{"compound": "GaB₃As₃Sb", "space_group": "P3m1", "method": "SevenNet-0+D3(BJ) (machine-learned potential)", "energy of formation [eV per atom]": 0.08}
{"compound": "In₂ScLaO₆", "space_group": "R-3", "method": "DFT-PBEsol", "bulk modulus [GPa]": 126}
{"compound": "In₃Ir₃ZrHf₂Mg₃", "space_group": "Imm2", "method": "MACE-MPA-0+D3(BJ) (machine-learned potential)", "transverse speed of sound in a polycrystal [km/s]": 2.300, "elastic Debye temperature [K]": 296.3}
{"compound": "stannite-type ZnAg₂GeS₄", "method": "DFT-PBEsol", "volume [Å³ per atom]": 20.9}